| crystal | symmetry | system | functional | result | experiment |
|---|---|---|---|---|---|
| MoV2 | Fd-3m, No. 227 | - | r²SCAN | density 7.712 g/cm³; mean distance to the nearest neighbour 2.612 Å; lattice constant a 6.985 Å; mean distance from the Mo site to its 16 nearest neighbours 2.928 Å | - |
| MgTe | P4_2/mnm, No. 136 | at 4 GPa | GGA-PBEsol | density 5.244 g/cm³; mean distance to the nearest neighbour 2.885 Å; shortest distance from Mg to its first shell of neighbours 2.885 Å; longest distance from Mg to its first shell of neighbours 2.887 Å; change in volume -31.02 % | MgTe (wurtzite, P63mc) at ambient pressure: density 3.85 g/cm³ |
| K4Pb2S2TeSe | Pm, No. 6 | - | r²SCAN | density 3.678 g/cm³; mean distance to the nearest neighbour 2.876 Å; lattice constant a 9.111 Å; lattice constant b 4.451 Å; lattice constant c 9.679 Å; β of the conventional cell 104.5 ° | - |
| Ga2At3 | I4_1/amd, No. 141 | - | GGA-PBEsol | density 7.345 g/cm³; mean distance to the nearest neighbour 3.278 Å; lattice constant a 6.505 Å; lattice constant c 16.44 Å; mean distance from the Ga site to its 11 nearest neighbours 3.650 Å | - |
| CrNi2 | P6_3/mmc, No. 194 | - | GGA-PBEsol | density 8.839 g/cm³; mean distance to the nearest neighbour 2.445 Å; lattice constant a 2.468 Å; lattice constant c 12.06 Å; mean distance from the Ni site to its 12 nearest neighbours 2.471 Å | - |
| CdHgZn2S4 | I-42m, No. 121 | - | r²SCAN | density 5.293 g/cm³; mean distance to the nearest neighbour 2.399 Å; lattice constant a 5.595 Å; lattice constant c 11.46 Å; mean distance from the Cd site to its 4 nearest neighbours 2.529 Å | - |
| CdMgO2 | P4/mmm | - | r²SCAN | density 6.058 g/cm³; mean distance to the nearest neighbour 2.261 Å; lattice constant a 3.197 Å; lattice constant c 4.524 Å; mean distance from the O site to its 6 nearest neighbours 2.261 Å | - |
| ZnNiP | I4/mmm | - | r²SCAN | density 6.599 g/cm³; mean distance to the nearest neighbour 2.350 Å; lattice constant a 3.813 Å; lattice constant c 10.73 Å; mean distance from the Zn site to its 9 nearest neighbours 2.585 Å | - |
| HfZrBi2S2 | Imm2, No. 44 | - | r²SCAN | density 8.789 g/cm³; mean distance to the nearest neighbour 2.661 Å; lattice constant a 3.751 Å; lattice constant b 5.828 Å; lattice constant c 12.99 Å; mean distance from the Bi site to its 6 nearest neighbours 3.034 Å | - |
| Sc2HfO | Cmmm, No. 65 | - | r²SCAN | density 6.842 g/cm³; mean distance to the nearest neighbour 2.220 Å; lattice constant c 3.191 Å | - |
| Li2InAlS4 | I-4 | - | r²SCAN | density 2.771 g/cm³; mean distance to the nearest neighbour 2.332 Å; lattice constant a 5.637 Å; lattice constant c 10.71 Å; mean distance from S to its 4 nearest neighbours 2.404 Å | - |
| BaNiGa2 | R-3m | - | r²SCAN | density 6.152 g/cm³; mean distance to the nearest neighbour 2.713 Å; lattice constant a 4.171 Å; lattice constant c 18.03 Å; mean distance from the Ni site to its 6 nearest neighbours 2.466 Å | - |
| ScTaO4 | Cmmm, No. 65 | - | HSE | density 6.775 g/cm³; mean distance to the nearest neighbour 1.993 Å; lattice constant a 6.643 Å; lattice constant b 6.864 Å; lattice constant c 3.117 Å; mean distance from the Sc site to its 6 nearest neighbours 2.103 Å | - |
| ScIn2AuO6 | P-1 | - | r²SCAN | density 7.783 g/cm³; mean distance to the nearest neighbour 2.061 Å; lattice constant a 3.306 Å; lattice constant b 5.368 Å; lattice constant c 6.961 Å; mean distance from Sc to its 6 nearest neighbours 2.134 Å | - |
| O | P4_2/mnm, No. 136 | - | r2SCAN+D3(BJ) | density 1.480 g/cm³ | O2 (solid): density 1.512 g/cm³ (30 K) |
| Cd5Zn | P-6m2, No. 187 | - | r²SCAN | density 8.453 g/cm³; mean distance to the nearest neighbour 2.952 Å; lattice constant a 2.978 Å; lattice constant c 16.05 Å; mean distance from the Cd site to its 12 nearest neighbours 3.106 Å | - |